Simulation summary

With HSE06, we obtain for a vanadium-for-Ga substitution in AlGaSb2 (P-4m2) (atomically ordered alloy) (remark: this method missed its lab check on levels) a zero phonon line (hole capture at charge -1) of 0.74 eV, a relaxation energy (hole capture at charge -1) of 0.14 eV, a mean phonon energy (hole capture at charge -1) of 20 meV, a lower bound on the Huang Rhys factor (hole capture at charge -1) of 7.0, a classical barrier to nonradiative capture (hole capture at charge -1) of 0.63 eV and an emission peak if radiative (hole capture at charge -1) of 0.60 eV.
With HSE06 on r2SCAN geometries, we obtain for a Zn atom (bonded to 4 O; 2.72 Å from the defect) at interstitial H (charge -1; as a hydroxyl; nearest metals Zn at 2.4 Å, Zn at 2.5 Å, Ga at 2.6 Å, Zn at 2.7 Å and Ga at 3.2 Å) in Ga-Zn-O in the amorphous phase (Ga:Zn at. ratio 1:2) (remark: such values missed their lab check; a learned potential made the glass; the structure isn't a minimum in HSE06; metals trap two of the electrons, and in HSE06 such forms are almost never as stable as charge +1; includes a lasting rearrangement of the glass) a quadrupole coupling C_Q of ⁶⁷Zn of 24.8 MHz.
Calculations on Hf on In's site next to N on O's site in bixbyite In2O3 (Ia-3) (in its lowest form at each charge) with HSE06 (remark: the pair may not be bound; the supercell may bias an open shell's anisotropy; a charge isn't stable at this strain; not checked against measurements) yield a change in formation energy at -2% biaxial strain in the (001) plane in the most favourable orientation (charge +1, Fermi level at the valence band top) of 26 meV, a change in formation energy at +2% biaxial strain in the (001) plane in the most favourable orientation (charge +1, Fermi level at the valence band top) of -57 meV and a change in formation energy at -1% strain under uniaxial stress along [110] in the most favourable orientation (charge +1, Fermi level at the valence band top) of 4 meV.
Calculations on the Al(CH3)2Cl + NiCl2 → Al(CH3)2Cl2 + NiCl reaction with all species adsorbed on Al-terminated NiAl(100) with harmonic transition-state theory on RPBE//rev-vdW-DF2 (remark: only an estimate, as no saddle converged; further bonds break past the saddle) yield a log10 of the forward rate constant in s⁻¹ (200 °C, per site at unit coverages) of 8.1, a log10 of the forward rate constant in s⁻¹ (300 °C, per site at unit coverages) of 8.9, a log10 of the forward rate constant in s⁻¹ (400 °C, per site at unit coverages) of 9.5 and a log10 of the backward rate constant in s⁻¹ (300 °C, per site at unit coverages) of 9.1.
With r2SCAN+rVV10//rev-vdW-DF2, we obtain for Hf(NH2)F3 adsorbed on the Hf/N-terminated HfN(100) surface (remark: the same calculation in rev-vdW-DF2 missed its lab check) a formation energy (against Hf(s), HF(g), NH3(g) and H2(g)) of -9.71 eV.
Calculations on an O atom (bonded to 3 In and 1 Zn; to 4 In without the defect; 3.21 Å from the defect) at interstitial H (charge +1; as a hydroxyl; nearest metals In at 2.7 Å, Zn at 2.7 Å, In at 2.8 Å, In at 2.9 Å and In at 3.2 Å) in In-Zn-O in the amorphous phase (In:Zn at. ratio 5:1) with r2SCAN (remark: such values missed their lab check; a learned potential made the glass; includes a lasting rearrangement of the glass) yield a quadrupole coupling C_Q of ¹⁷O of 3.52 MHz and a field-gradient asymmetry η of 0.32.
With r2SCAN on r2SCAN+rVV10 geometries, we obtain for a Cl atom (in ClF; bonded to F, and to O of the surface) of reacted ClF3 (split into ClF (on O) and 2 × F (on Hf)) on bare m-HfO2(001) surface (surface coverage 0.95 nm⁻²) (remark: the surface is metastable, as it has a lower form; other products may be lower; less sure, as electrons probably drifted into a level that the hole pulls down) a Bader charge of Cl (with the core hole, counting its charge) of 1.05 e and an adsorbate's gain of Bader electrons with the core hole (which overstates the charge transfer) of 0.88.
With r2SCAN on r2SCAN+rVV10 geometries, we obtain for a C atom (in C9H21O3Ti; bonded to 3 H and C; C-C 1.52 Å; one of 2 alike) of the adsorbed product of the step Ti(OiPr)4 → Ti(OiPr)3* + OiPr* on clean wurtzite ZnO(10-10) (surface coverage 0.75 nm⁻²) (remark: the product may have lower forms) a Bader charge of C (ground state) of 0.28 e, a Bader charge of C (with the core hole, counting its charge) of -1.08 e, an adsorbate's gain of Bader electrons with the core hole (which overstates the charge transfer) of 0.19 and a range of the initial-state C 1s shifts over the like atoms (highest less lowest) of 0.34 eV.
With optB88-vdW//rev-vdW-DF2, we obtain for COOH on Ir(211) with 12.8 preadsorbed F atoms per nm² (periodic surface cell of 1.09 square nanometres) (remark: the same calculation in rev-vdW-DF2 missed its lab check on clean surfaces) a formation energy (against H2O(g), CH4(g) and H2(g)) of 1.03 eV and a change in adsorption energy from the clean surface (positive if weaker) of 0.48 eV.
With LAK on r2SCAN geometries, we obtain for an O atom (bonded to 2 In and 1 Ga; 3.75 Å from the defect) at an O vacancy (charge +2; the missing O was bonded to 3 In and 1 Ga; nearest metals In at 2.1 Å, Ga at 2.2 Å, In at 2.3 Å, In at 2.6 Å and Ga at 3.4 Å) in In-Ga-O in the amorphous phase (In:Ga at. ratio 1:1) (remark: such values missed their lab check; a learned potential made the glass) a quadrupole coupling C_Q of ¹⁷O of 4.01 MHz.
With HSE06 on r2SCAN geometries, we obtain for InGaZnO4:Se (R3m, 11.1% substitution on the Ga site, [Se] = 1.4×10²¹ cm⁻³) (gallium and zinc occupying different crystal layers, neutral dopant superlattice, r2SCAN cell parameters of the undoped host, site symmetry m (C_s), SOC excluded) (remark: not checked against measurements; another form is close in energy, and other methods may prefer it) a calculated mean energy of the lowest minority-spin impurity band in the gap (above the valence band edge) of 0.51 eV, a calculated bottom of the lowest minority-spin impurity band in the gap (above the valence band edge) of 0.29 eV, a calculated top of the lowest minority-spin impurity band in the gap (above the valence band edge) of 0.56 eV, a filling of the lowest minority-spin impurity band in the gap of 100 %, a share on Se of the lowest minority-spin impurity band in the gap of 17 % and a share on Se's neighbors of the lowest minority-spin impurity band in the gap of 59 %.
Calculations on In_i diffusion in MoSi2 (I4/mmm) with optB86b-vdW on r2SCAN geometries (remark: not checked against measurements; may not be converged with the cell's size; a lower, disordered structure isn't counted) yield a solution energy at the highest saddle (against bulk In) of 8.84 eV.
Calculations on the open step along [11-2] on the Ti-ended (111) surface of TiN (Fm-3m) (unreconstructed, one layer high) with RPBE on rescaled PBEsol geometries (remark: the same calculation in r2SCAN+rVV10 missed its lab check; the unreconstructed terrace may be unstable against steps) yield a step formation energy per length (extrapolated to an isolated step from terraces 4.5 to 13.4 Å wide) of -197.1 meV/Å.
Calculations on the band of the skeletal bend at N bonded to two C, Ge and Hf (mixed with the skeletal bend at Ge bonded to three Ge and N; skeletal bend at CH2 bonded to C and N; the 3rd highest in wavenumber of 3 such; one mode per cell) at the reacting site after the step Hf(NEtMe)4 → Hf(NEtMe)3* + NEtMe* on clean Ge(100)-p(2×2) with buckled dimers (slab model with a cell area of 1.3 nm²) with r2SCAN+rVV10 (remark: the product may have lower forms) yield a harmonic wavenumber of 399 cm-1 and a harmonic wavenumber with D in place of H of 351 cm-1.
With rev-vdW-DF2, we obtain for the band of the O-H stretch of hydrogen-bonded OH bonded to Si (the lower in wavenumber of 2 such; one mode per cell) at the reacting site after the step Sn-O-H* + HfCl4 → Sn-O-HfCl3* + HCl (earlier: SnCl4 binds at O-H and loses Cl as HCl, then H2O replaces the grafted group's Cl with OH, releasing HCl (three times)) on Q³ α-cristobalite SiO2(101) surface (4.9 SiOH nm⁻²) (slab model with a cell area of 1.6 nm²) (remark: the product may have lower forms) a mean length of the stretching bonds of 0.983 Å.
With HSE06-D3(BJ)//r2SCAN+rVV10, we obtain for the ligand transfer F* + AlCl2(CH3) → Cl* + AlFCl(CH3), which hands Cl to a top Al atom (originally bonded to 4 F and 2 O) on glassy AlOF (in-plane supercell area: 1.39 nm2) (remark: not checked against measurements; one site of one small amorphous model; the starting site has a lower form) an energy of the most strongly bound state found (relative to the separated reactants) of -2.06 eV and a reaction energy (from the most strongly bound state found to the separated products) of 2.09 eV.
Calculations on one impact of a neutral 25 eV Xe atom on Si(100)-(2×1), with one Br on each dimer atom (incident along the normal, on a line that passes 0.93 Å from Br 2.1 Å above the top and 0.70 Å from Si at the top, slab at 0 K) with r2SCAN molecular dynamics (remark: not checked against measurements; one trajectory, not a mean) yield a kinetic energy of the reflected Xe of 2.49 eV, a share of its energy that the reflected Xe keeps of 10.0 %, an exit angle of the reflected Xe (from the normal) of 14 degrees and a scattering angle of the reflected Xe (from its incident direction) of 166 degrees.
With HSE06, we obtain for a vacancy on the O sublattice of baddeleyite (ZrO2) (fourfold-coordinated O site, neutral charge state) (remark: a lower structure may have been missed; this charge state may not be the stable one) a distance from the vacant site to Zr (the 2 nearest Zr) of 2.16 Å, a distance from the vacant site to Zr (the 3rd nearest Zr) of 2.25 Å, a distance from the vacant site to Zr (the 4th nearest Zr) of 2.28 Å, a distance from the vacant site to O (the 2 nearest O) of 2.52 Å, a distance from the vacant site to O (the 3rd nearest O) of 2.59 Å and a distance from the vacant site to O (the 4th nearest O) of 2.61 Å.
Calculations on the gas-phase dissociative electron attachment e⁻ + Pd(NH2)(hfac) → Pd(NH2)⁻ + hfac (hfac: hexafluoroacetylacetonato) with r2SCAN-D4//ωB97X-D3(BJ) (remark: not checked against measurements) yield a thermochemical threshold energy at 0 K of 2.23 eV.
Calculations on the reaction Rh(C2H4)2(acac)* → Rh(C2H4)2* + acac* on Rh(111) precovered with 10.2 O per nm² (1.57 nm² cell, acac: acetylacetonate) with r2SCAN+rVV10//rev-vdW-DF2 (remark: the same calculation in rev-vdW-DF2 missed its lab check on clean surfaces' barriers; the energy of spin polarization is rev-vdW-DF2's; the slab's lower magnetic state isn't used) yield an energy of the transition state relative to the gas-phase reactant of 0.07 eV.
Calculations on C on N's site near the interface of Si3N4 on the polar faces of GaN (3.9 Å into the GaN from interface 1, the Ga face, (0001), of GaN against Si3N4) with TASK (remark: one site in one model; the same calculation in HSE06 missed its lab check) yield a transition level above valence band of GaN (0/-1) of 0.53 eV.
Calculations on a Ni-for-Al substitution in Al2SbAs (P-4m2) (atomically ordered alloy) with r2SCAN+rVV10 (remark: this charge state isn't settled) yield a distance from the Ni atom to its nearest neighbour, As (charge +1) of 2.35 Å and a displacement of the Ni atom from the lattice site (charge +1) of 0.16 Å.
With transition-state theory on RPBE//r2SCAN+rVV10, we obtain for the ligand transfer F* + AlCl2(CH3) → Cl* + AlFCl(CH3), which hands Cl to a top Hf atom (originally bonded to 6 F) on HfF4(100) (1.52 nm² cell) (remark: r2SCAN+rVV10 missed its lab check on barriers; the products lie above the transition state; this method's largest rise lies between other states) a log10 of the rate constant of crossing the barrier in s⁻¹ (from the start of the path, 150 °C) of 9.4, a log10 of the rate constant of crossing the barrier in s⁻¹ (from the start of the path, 250 °C) of 9.9 and a log10 of the rate constant of crossing the barrier in s⁻¹ (from the start of the path, 350 °C) of 10.2.
With HSE06, we obtain for Mn on Ta's site in ferroelectric LiTaO3 (R3c) (remark: this charge state isn't settled) a distance from the Mn atom to its nearest neighbour, O (charge -4) of 2.06 Å and a displacement of the Mn atom from the lattice site (charge -4) of 0.01 Å.
Calculations on the reaction Ti(HCOO)2* + F* + HCOOH(g) → Ti(HCOO)3* + HF(g) at a top Ti atom (originally bonded to 4 O and 2 F) on anatase TiO2(101) covered with 10.3 F per nm² (in-plane supercell area: 1.16 nm2) with ωB97M-V//r2SCAN+rVV10 (remark: not checked against measurements) yield a reaction energy of the ligand's uptake of 0.44 eV.
With r2SCAN+rVV10//rev-vdW-DF2, we obtain for the surface step Zr(C2H4)Br3* → ZrBr3* + C2H4* on Al-terminated ZrAl3(110) with the D0₂₃ structure (remark: this method puts whole depositions too far uphill) a reaction energy (each species adsorbed separately) of 0.66 eV.
With optB88-vdW//rev-vdW-DF2, we obtain for NO adsorbed on Al-terminated Ni2Al3(10-11) (remark: the same calculation in rev-vdW-DF2 missed its lab check) an adsorption energy (negative if bound) of -4.31 eV and a formation energy (against NH3(g), H2O(g) and H2(g)) of -0.21 eV.
Calculations on the aqueous conversion of [Cd(HSO4)(H2O)5]⁺ (octahedral, singlet, ligand bound by 1 sulfuryl O, protonated at sulfuryl O) to [Cd(HSO4)(H2O)6]⁺ (capped octahedral, singlet, ligand bound by 1 sulfuryl O, protonated at sulfuryl O) (balanced by liquid water; ligand, in any protonation state: sulfate) with PBE0-D3(BJ)/SMD//B3LYP-D4 with no outer waters (remark: not checked against measurements) yield a standard Gibbs energy change at 25 °C of 12.7 kJ/mol.
Calculations on V_Ga near the interface of Al2SiO5 with the (0001) face of GaN (interface 2: N-polar GaN(000-1) against Al2SiO5, site 1.5 Å into GaN with 4 N neighbours) with HISS (remark: one site in one model; not converged with the cell's size; the same calculation in HSE06 missed its lab check) yield a transition level above valence band of GaN (-2/-3) of 3.46 eV.
With HSE06 (relaxed in HSE06), we obtain for substitutional F on the O site in amorphous In-Zn-O (In:Zn = 1:5) (O site initially coordinated by four Zn (1.93, 1.99, 2.04, 2.07 Å), Fermi level at the CBM, chemical potentials from ½F2 and ½O2) (remark: a learned potential made the glass; not checked against measurements; one site in one model) a formation energy (charge +1) of -1.91 eV.
With PBE0-D3(BJ) on r2SCAN+rVV10 geometries, we obtain for the reaction Si-H + H2S → Si-SH + H2 of one molecule with one Si-H bond in Si40C44H60 model of a-SiC:H at 42 at% H (for one reaction site picked to give a low-energy transition state, where H bonded to 1 Si is displaced from Si bonded to 1 H and 3 C, breaking a 1.49 Å bond) (remark: barely checked against measurements; the glass is a bond-switching model; probably about 0.2 eV too low, to judge by coupled cluster on molecules) a transition-state energy (relative to the free gas and the empty glass) of 1.41 eV and an activation barrier (from the molecule's lowest state beside the bond) of 1.54 eV.
Calculations on interstitial Y in amorphous Ta50C25N25 (largest-void insertion with ionic relaxation, mean of the per-site values) with PBEsol on r2SCAN geometries (remark: the same calculation in r2SCAN missed its lab check; a learned potential made the glass; single hops understate the barrier to diffusion) yield a barrier of the easiest single hop of 2.50 eV and a solution energy at the easiest hop's saddle (against bulk Y) of 1.99 eV.